DFT results

1. CoPt2Al5 in I4/mmm: MACE-MPA-0 (machine-learned potential) frequency of the lowest Γ-point optical mode (negative values denote imaginary frequencies) 70.44 1/cm
2. Zr₄GaSi in I422, tetragonal: HSE12 frequency of the lowest Γ-point optical mode (negative values denote imaginary frequencies) 116.8 1/cm
3. CuGaOTe in P4/nmm, tetragonal: SevenNet-l3i5 (machine-learned potential) frequency of the lowest Γ-point optical mode (negative values denote imaginary frequencies) -48.04 1/cm
4. Zr6WSb2 in P-62m: DFT (PBEsol) frequency of the lowest Γ-point optical mode (negative values denote imaginary frequencies) 79.58 1/cm
5. Zr₄CoGa₃ in Pmm2, orthorhombic: PET-OMat-S (machine-learned potential) frequency of the lowest Γ-point optical mode (negative values denote imaginary frequencies) 67.34 1/cm
6. tetragonal MgF₂, +3% (110) biaxial strain: r2SCAN meta-GGA frequency of the lowest Γ-point optical mode (negative values denote imaginary frequencies) 100.3 1/cm, mean high-frequency relative permittivity 1.944, polarization-averaged long-wavelength refractive index 1.394 [experimental value: unstrained MgF2 (P42/mnm): refractive index = 1.39 (at 633 nm); unstrained MgF2 (rutile, P42/mnm): electronic permittivity = 1.91]
7. InGa₂B₃As₆ in P3m1, trigonal: PET-OMat-S (machine-learned potential) frequency of the lowest Γ-point optical mode (negative values denote imaginary frequencies) 31.14 1/cm
8. AuCu3-type UAl₃, under uniaxial strain of +2.25% in the [001] direction, other dimensions fixed: HSE06 hybrid DFT (remark: not the ground state; doubtful) frequency of the lowest Γ-point optical mode (negative values denote imaginary frequencies) 150.6 1/cm
9. C₁₀H₁₀Cl₄N₂Pt in C2/m, monoclinic, under 1.5 GPa pressure: r2SCAN+D3(BJ) frequency of the lowest Γ-point optical mode (negative values denote imaginary frequencies) 57.73 1/cm
10. BaPbMo₂O₈ in I-4, tetragonal: MACE-MPA-0 (machine-learned potential) frequency of the lowest Γ-point optical mode (negative values denote imaginary frequencies) 12.48 1/cm
11. LaCoNiAs₂ in P4/nmm, tetragonal: MACE-MPA-0 (machine-learned potential) frequency of the lowest Γ-point optical mode (negative values denote imaginary frequencies) 26.06 1/cm
12. Mg₆GeO₈ in Fm-3m, cubic: MACE-MPA-0 (machine-learned potential) frequency of the lowest Γ-point optical mode (negative values denote imaginary frequencies) 183.7 1/cm
13. Cd₃Zn₂Se₃Te₂ in R3m, rhombohedral: MACE-MPA-0 (machine-learned potential) frequency of the lowest Γ-point optical mode (negative values denote imaginary frequencies) -57.67 1/cm
14. W₃Pt₂Ni in P4/mmm, tetragonal: HSE06 hybrid DFT frequency of the lowest Γ-point optical mode (negative values denote imaginary frequencies) 78.28 1/cm
15. Nb₄Mn₄Ni₄Tl₃Ga in P-43m, cubic: DFT (PBEsol) (remark: not the ground state) frequency of the lowest Γ-point optical mode (negative values denote imaginary frequencies) 50.79 1/cm
16. CH₃Cl in P2₁/c, monoclinic, under 2 GPa pressure: HSE06+D3(BJ) frequency of the lowest Γ-point optical mode (negative values denote imaginary frequencies) 53.58 1/cm
17. Y₃Co₇Ni₂ in R-3m, rhombohedral: SevenNet-0 (machine-learned potential) frequency of the lowest Γ-point optical mode (negative values denote imaginary frequencies) 78.27 1/cm
18. Sr₂CdO₂I₂ in C2/m, monoclinic: DFT (PBEsol) frequency of the lowest Γ-point optical mode (negative values denote imaginary frequencies) 52.44 1/cm, mean high-frequency relative permittivity 4.584, polarization-averaged long-wavelength refractive index 2.141
19. NaCrTe₂ in R-3m, rhombohedral: DFT (PBEsol) frequency of the lowest Γ-point optical mode (negative values denote imaginary frequencies) -66.61 1/cm
20. TaIr₅ in C2/m, monoclinic: DFT-LDA frequency of the lowest Γ-point optical mode (negative values denote imaginary frequencies) 122.9 1/cm
21. HgInPS in R3m, rhombohedral: DFT (PBEsol) frequency of the lowest Γ-point optical mode (negative values denote imaginary frequencies) 32.20 1/cm
22. Sc₂Co₃Fe in P6₃/mmc, hexagonal: DFT (PBEsol) frequency of the lowest Γ-point optical mode (negative values denote imaginary frequencies) 110.2 1/cm
23. C₁₈H₁₂Br₄ in P-1, triclinic: r2SCAN+D3(BJ) frequency of the lowest Γ-point optical mode (negative values denote imaginary frequencies) 31.87 1/cm
24. SrCaZnP₂ in Cmc2₁, orthorhombic: DFT (PBEsol) frequency of the lowest Γ-point optical mode (negative values denote imaginary frequencies) 89.20 1/cm